DFT results

## zinc-blende ZnS(110), with one H2S for each top Zn, a third of them split into SH and H, surface S atom (bonded to H and Zn; accepting 2 H bonds from S, donating an H bond to S; level with the surface's top heavy atom; one of 2 alike)
HSE06 ΔSCF on r2SCAN+rVV10 geometries results
remark: its lab check passed, but had no case like this; the surface is metastable, as it has a lower form
core-level S 2p3/2 binding energy (from the vacuum level, calibrated to one measured line): 166.47 eV
core-level S 2p3/2 binding-energy shift (relative to the substrate's own line): 0.11 eV